Calculated properties

MgZr5 (Cmmm) by DFT (r2SCAN) => average atomic basin volume of magnesium from Bader analysis 6.9 Å^3, average atomic basin volume of zirconium from Bader analysis 26.0 Å^3
rhombohedral Ag8ZnGa6 (R-3) by DFT (r2SCAN) => average atomic basin volume of silver from Bader analysis 18.6 Å^3, average atomic basin volume of zinc from Bader analysis 17.1 Å^3, average atomic basin volume of gallium from Bader analysis 17.0 Å^3